Calculated properties

Task: estimate the r²SCAN+rVV10 result for one CH4 molecule interacting with a free-standing graphene sheet with a naphthalene-shaped ten-atom vacancy whose 8 edge atoms are each bonded to one H atom (at the penetration transition state).
Answer: mean outward in-plane relaxation of the nearest atoms around the opening, away from the guest 0.09 angstrom, maximum atomic displacement in the sheet 1.23 angstrom, E_def(sheet) 0.27 eV and net spin magnetisation 0.00 Bohr magnetons

Q: What does ωB97M-V//ωB97X-D3(BJ) give for the gas-phase dissociation Ni(vtms)(CO)2⁻ → Ni(vtms)(CO)⁻ + CO (vtms: vinyltrimethylsilane) (remark: not checked against measurements; the double hybrid and the other functionals disagree)?
A: The ΔE of dissociation at 0 K is 1.21 eV.

Task: estimate the HISS + transition-state theory with r²SCAN prefactors result for H interstitial in 3:2:1 (In:Ga:Zn) amorphous In-Ga-Zn oxide (mean across sites) (remark: a learned potential made the glass; not checked against measurements).
Answer: lg(k/s⁻¹) of the lowest-barrier H⁺ hop to a different O at 100 °C, charge state +1 4.1, lg(k/s⁻¹) of the lowest-barrier H⁺ hop to a different O at 250 °C, charge state +1 6.5 and lg(k/s⁻¹) of the lowest-barrier H⁺ hop to a different O at 400 °C, charge state +1 7.8

Q: What does r²SCAN ΔSCF give for an In atom (neighbours O at 2.03, 2.13, 2.22 and 2.24 Å; H at 1.85 Å; nearest metal Ga at 2.85 Å; 1.85 Å from the defect) at an O vacancy holding one H (charge -1; as H on metal; the missing O was bonded to 1 In, 1 Ga and 2 Zn; nearest metals Zn at 2.0 Å, In at 2.1 Å, Zn at 2.3 Å, Ga at 2.4 Å and Zn at 2.9 Å) in amorphous In-Ga-Zn oxide (In:Ga:Zn = 5:1:6) (remark: not checked against measurements; a learned potential made the glass; it may ionize in a larger cell; metals trap two of the electrons, and in HSE06 such forms are almost never as stable as charge +1; without the cell's charged background, about 0.2 eV higher per unit of positive charge)?
A: The In 3d core-level binding energy shift relative to the In average in the defect-free film is -0.17 eV.

Q: What does GGA-PBEsol give for Si-doped monoclinic HfO2 (P21/c) with 6.25% of cation sites substituted (-1% biaxial strain relative to the polar phase's (001) plane, lowest-energy orientation for this phase, one Hf30Si2O64 SQS cell) (remark: not checked against measurements; the monoclinic phase is strongly distorted)?
A: The energy difference from the polar Pca2_1 film, E − E_film(Pca2_1) is -29.1 meV per formula unit.

Task: estimate the PBE0-D3(BJ)//ωB97X-D3(BJ) result for the pre-reactive complex for the protonolysis reaction TiBr4 + H2O2 → Ti(OOH)Br3 + HBr in the gas phase (singlet state) (remark: not checked against measurements).
Answer: enthalpy relative to the separated reactants at 298 K -31.1 kJ/mol

Q: What does harmonic transition-state theory on optB88-vdW//rev-vdW-DF2 give for the elementary step O3* → O2* + O* on Cl-covered Rh(111) with 4.0 preadsorbed Cl atoms per nm² (A = 1.01 nm²) (remark: the same calculation in rev-vdW-DF2 missed its lab check on clean surfaces' barriers; an adsorbed state may be short-lived; it may split as it lands; a stray imaginary mode, so a lower structure may lie near; no saddle was found on the path)?
A: The base-10 logarithm of the forward reaction rate constant in s⁻¹ at 200 °C is 12.6, the base-10 logarithm of the forward reaction rate constant in s⁻¹ at 300 °C is 12.8 and the base-10 logarithm of the forward reaction rate constant in s⁻¹ at 400 °C is 13.0.

Task: estimate the HSE06-D3(BJ)//r²SCAN+rVV10 with a CCSD(T) cluster correction result for the reaction SnH3* + H* → SnH2* + H2(g) (elimination from an adsorbed fragment; the group's H leaves with the other site's H) at the two atoms of one dimer (Ge-SnH3 and Ge-H) on H-terminated Si(001)-2×1 (except at the reaction site) (simulation cell of area 2.36 nm²) (remark: not checked against measurements; the path's product lies well above the lowest).
Answer: E_a,rev (from adsorbed products) 0.12 eV and overall barrier height including desorption, max(E_j − E_i) over all states i and later states j 1.88 eV

Task: estimate the PBE0-D3(BJ)//ωB97X-D3(BJ) result for the gas-phase dissociation InMe2(NCO) → InMe2 + NCO (remark: not checked against measurements).
Answer: BDE(0 K) 4.11 eV

Task: estimate the HSE result for tetragonal (P42/nmc) Hf0.25Zr0.75O2 with uncompensated O vacancies on 3.12% of the O sites (cell and ions relaxed to zero stress, single Zr24Hf8O62 SQS cell) (remark: not checked against measurements).
Answer: short lattice constant of the pseudocubic cell 5.065 angstrom, second-longest pseudocubic lattice parameter 5.065 angstrom and longest pseudocubic axis 5.187 angstrom

Q: What does PBEsol ΔSCF on r²SCAN+rVV10 geometries give for a Cl atom (in Cl4Ta; bonded to Ta; accepting an H bond from O) of the adsorbed product of the step O-H* + TaCl5 → O-TaCl4* + HCl on hydroxylated monoclinic HfO2(001), with 7.6 bridging OH per nm² (coverage 0.95 per nm²) (remark: not checked against measurements; the product may have lower forms)?
A: The Cl 2p3/2 binding energy shift relative to the average over inequivalent Cl atoms bonded to Ta in gas-phase TaCl5 is -2.73 eV.

Task: estimate the rev-vdW-DF2 result for a parallel bilayer of WSe2 midway between AbA BcB and AbA CaC stacking (at -2% biaxial strain, sites lettered from the bottom, anions in capitals) (remark: not checked against measurements; sensitive to the choice of valence shells).
Answer: energy relative to AbA BcB stacking 14.91 meV per unit cell and perpendicular distance between facing atomic planes of neighbouring layers 3.324 angstrom

Q: What does r²SCAN-D4 on a saddle from the learned potential OrbMol-v2 give for the reaction of TaBr5 with Si2H6 to form Ta(SiH3)Br4 and SiH3Br in the gas phase (remark: not checked against measurements; DFT didn't confirm this saddle)?
A: The electronic energy of the singlet transition state relative to the separated reactants is 116.7 kJ/mol.

Task: estimate the ωB97M-V/SMD//B3LYP-D4 with 12 explicit outer waters plus a DLPNO-CCSD(T) correction found without them result for the aqueous equilibrium [In(H2O)6]³⁺ + C4H4NO2⁻ ⇌ [In(C4H4NO2)(H2O)5]²⁺ + H2O (ligand, in any protonation state: succinimidate) (remark: the same calculation in ωB97M-V/SMD missed its lab check; the method's mean absolute error on like measurements is 2.3 log units; a structure keeps a stray imaginary mode).
Answer: base-10 logarithm of the binding constant K at 25 °C 9.3

Q: What does HSE give for a Rh_Si center in 4H-SiC (space group P63mc, No. 186) (Wyckoff 2b site, 4-fold coordinated by C, mean neighbour distance 1.89 Å)?
A: The highest thermodynamically stable charge state is 1 e and the minimum stable charge q_min is -2 e.

Q: What does LAK on r²SCAN geometries give for a Zn atom (bonded to 4 O at 1.97 to 2.00 Å) in amorphous Ga-Zn oxide (Ga:Zn = 1:5) (defect-free, quenched sample 1) (remark: such values missed their lab check; a learned potential made the glass)?
A: The ⁶⁷Zn quadrupolar coupling constant C_Q is 11.3 MHz.

Q: What does r²SCAN give for a Hf_Ge center in diamond-cubic Ge (expt. lattice, Q = 0)?
A: The average net Bader charge of 4 germanium atoms at a distance of 2.6 Å from the defect centre is -0.41 e, the average net Bader charge of 6 germanium atoms at a distance of 4.0 Å from the defect centre is 0.00 e, the average net Bader charge of 5 germanium atoms at a distance of 4.1 Å from the defect centre is 0.00 e and the average net Bader charge of 2 germanium atoms at a distance of 4.7 Å from the defect centre is 0.00 e.

Task: estimate the optB88-vdW//rev-vdW-DF2 result for the reaction cyclo[C(CH3)(O)CHCHCHCH]* → (MeCp)* + O* on Ir(111) (remark: the same calculation in rev-vdW-DF2 missed its lab check).
Answer: E_TS − E_IS, with the adsorbed reactant as initial state 0.90 eV

Task: estimate the B2GP-PLYP-D3(BJ)//ωB97X-D3(BJ) result for neutral loss of OH on electron ionization of gaseous TaCl4(OH) (products: TaCl4⁺ + OH + 2 e⁻) (remark: not checked against measurements).
Answer: 0 K thermochemical threshold energy 11.46 eV

Q: What does transition-state theory on HSE06-D3(BJ)//r²SCAN+rVV10 give for HfCl4 adsorbed on a full inhibitor layer of trimethoxy(propyl)silane (bound by Si(nPr)(OMe)3 + H* → SiC5H13O2* + CH4O; 2.3 per nm²), less one molecule per cell, on hydroxylated monoclinic ZrO2(-111) with 4.5 bridging OH nm⁻² (supercell area of 1.33 nm²) (remark: not checked against measurements; with estimated vibrations)?
A: The activation energy for molecular desorption from the Arrhenius equation at 250 °C is 3.44 eV, the log10 k_des (k_des in s⁻¹) for desorption of the intact molecule at 150 °C is -23.7, the log10 k_des (k_des in s⁻¹) for desorption of the intact molecule at 250 °C is -15.9 and the log10 k_des (k_des in s⁻¹) for desorption of the intact molecule at 350 °C is -10.6.

Task: estimate the ωB97M-V//ωB97X-D3(BJ) result for the gas-phase dissociation SbMe2 → SbMe + CH3 (remark: not checked against measurements).
Answer: BDE(0 K) 2.29 eV

Q: What does PBE0-D3(BJ) give for the gas-phase reaction cyclo[C(CH(CH3)2)CH2CH2C(CH3)CHCH] → cyclo[C(C(CH3)2)CH2CHC(CH3)CHCH] + H2?
A: The magnitude of the imaginary vibrational wavenumber at the saddle point is 2775 cm^-1, the shortest C-H distance in the transition state (breaking bond) is 1.523 Å, the longest C-H distance in the transition state (breaking bond) is 1.528 Å and the forming H–H bond length in the transition state is 1.01 angstrom.

Q: What does PBE0-D3(BJ) on r²SCAN+rVV10 geometries give for the reaction Ga-O + H2 → Ga-H + H-O of one molecule with one Ga-O bond in amorphous InGaZnO4 (at one 2.13 Å bond picked for a low transition state, with the attacked Ga bonded to 5 O, and the leaving O to 2 Zn, 1 In and 1 Ga at angles of 93°, 121° and 129° to the bond) (remark: barely checked against measurements; a learned potential made the glass; probably about 0.2 eV too low, to judge by coupled cluster on molecules; the search is unsure in glasses with a metal; reducing the cations instead may be far more favourable)?
A: The transition-state energy relative to the gas-phase molecule and pristine glass is 1.05 eV and the barrier to reaction from the molecule's energetically most favourable state beside the bond is 0.54 eV.

Task: estimate the transition-state theory on rev-vdW-DF2//r²SCAN+rVV10 result for the reaction Ru(tmm)(CO)3 → Ru(tmm)(CO)2* + CO (Ru(tmm)(CO)3 = tricarbonyl(trimethylenemethane)ruthenium) at a full inhibitor layer of acetic acid (bound by AcOH + OH* → C2H3O2* + H2O; 4.1 per nm²), less one molecule per cell, on amorphous TiO2 with 4.1 OH per nm² (1.46 nm² cell, gas at 10 Pa) (remark: not checked against measurements; from a constrained structure, not a true saddle; one patch of a glass that a learned potential made; with estimated vibrations).
Answer: log₁₀ of the net reaction rate per surface site (s⁻¹) at 150 °C, side reactions ignored -13.5, log₁₀ of the net reaction rate per surface site (s⁻¹) at 250 °C, side reactions ignored -11.1 and log₁₀ of the net reaction rate per surface site (s⁻¹) at 350 °C, side reactions ignored -9.4